Q: What does CCSD(T)//ωB97X-D3(BJ) give for the gas-phase dissociative electron attachment e⁻ + Se(NHMe)2 → Se(NHMe) + NHMe⁻ (remark: not checked against measurements)?
A: The 0 K thermochemical limit for the reaction is 1.73 eV.

Task: estimate the HSE06 on r2SCAN geometries result for an O atom (bonded to 4 In; to 3 In and 1 Ga without the defect; 2.97 Å from the defect) at interstitial H (charge -1; as H on metal; nearest metals In at 1.7 Å, Zn at 2.7 Å, In at 2.7 Å, Zn at 3.9 Å and Ga at 3.9 Å) in low-density amorphous InGaZnO4 (5.53 g/cm³) (remark: such values missed their lab check; a learned potential made the glass; usually not the lowest form at this charge; includes a lasting rearrangement of the glass).
Answer: ¹⁷O quadrupolar coupling constant C_Q -3.51 MHz

Q: What does RPBE//rev-vdW-DF2 give for CH2NC(CH3)NCH2 adsorbed at the Ni-terminated (100) face of δ-Ni2Si, with axes b < a < c (remark: the same calculation in rev-vdW-DF2 missed its lab check)?
A: The formation energy relative to CH4(g), NH3(g) and H2(g) is 6.38 eV.

Task: estimate the DFT-HSE06 result for N_Se in free-standing monolayer 2H-MoSe2.
Answer: maximum stable defect charge q_max 0.00 e and minimum stable defect charge q_min -1 e

Task: estimate the ωB97M-V//ωB97X-D3(BJ) result for the reaction CoOI2(g) + e⁻ → CoI2(g) + O⁻(g) (remark: not checked against measurements; unsure, as CCSD(T) disagrees; a ground state's spin is unsure).
Answer: 0 K thermochemical limit for the reaction 0.15 eV

Q: What does CCSD(T)//ωB97X-D3(BJ) give for the gas-phase ion-pair formation e⁻ + GeHMe2Cl → GeHMe2⁺ + Cl⁻ + e⁻ (remark: not checked against measurements)?
A: The 0 K thermochemical limit for the reaction is 7.63 eV.

Q: What does ωB97X-D3(BJ) give for gaseous TaF5(NCMe)⁻ (doublet, anion of: (acetonitrile)pentafluorotantalum)?
A: The highest fluorine atomic spin population (Hirshfeld) is 0.02 and the Hirshfeld spin population on the acetonitrile ligand is 0.83.

Q: What does rev-vdW-DF2//r2SCAN+rVV10 give for the reaction Cl* + H* → HCl(g) (recombinative desorption) with one atom from each of two neighbouring top atoms that aren't dimerised (GeH-Cl and GeH-H) on otherwise H-covered Si(001)-2×1, with its top three layers of Ge (cell cross-section 2.36 nm² parallel to the surface) (remark: not checked against measurements)?
A: The reaction energy to the separated products is 0.44 eV, the reaction energy ΔE before by-product desorption, products adsorbed is 0.30 eV and the desorption energy of the volatile product is 0.14 eV.

Q: What does DFT-r2SCAN give for an O2 molecule at an interstitial site in amorphous InGaZnO with an In:Ga:Zn ratio of 1:3:2 (charge -1, as a superoxide ion, with O bonded to Ga at 2.16 Å, In at 2.51 Å, and O bonded to Zn at 2.14 Å) (remark: a learned potential made the glass)?
A: The bond length d(O-O) is 1.324 angstrom, the maximum harmonic wavenumber ν̃_max of the defect atoms, host held fixed is 1155 cm⁻¹ and the avg. Bader charge per atom of that O is -0.42 e.

Task: estimate the PBEsol + transition-state theory with r2SCAN vibrations result for the Cu vacancy on Al-terminated C2/m CuAl(110) (lowest-energy termination of the ideal cut, indices refer to the β = 125° cell) (remark: the same calculation in r2SCAN missed its lab check on pure metals' adatoms; its lowest form is Al vacancy plus Al on Cu's site; a lower path may exist; a lower form of the defect may exist; may depend on the cell's size; this ideal face wouldn't be stable in equilibrium; the path runs obliquely to this direction).
Answer: log10[Dd (cm²/s)] along [1-10] at T = 300 °C -12.4

Q: What does RPBE give for the Al adatom on Al-terminated D513 Cu2Al3(0001) (non-reconstructed surface) (remark: the same calculation in r2SCAN missed its lab check on pure metals' adatoms; another, rearranged cut of this plane is lower; this ideal face wouldn't be stable in equilibrium)?
A: The activation energy for migration is 0.78 eV.

Q: What does RPBE-D3//r2SCAN+rVV10 give for SiBr4 adsorbed on amorphous HfO2 with 6.7 OH per nm² (coverage 0.84 per nm², intact) (remark: not checked against measurements; one small patch, and a learned potential made the glass; at best metastable, as a reacted form is lower in r2SCAN+rVV10)?
A: The adsorbate binding energy Eb (more negative = stronger binding) is -1.06 eV.